With r²SCAN+U, we obtain for Ni2CrOsO6 (space group R3) a volume of 10.1 Å³/atom.